Formula  Symmetry  Functional  Cell volume per atom [Å³ per atom]
triclinic Pr₅C₂Br₈  No. 2  r2SCAN+rVV10  30.6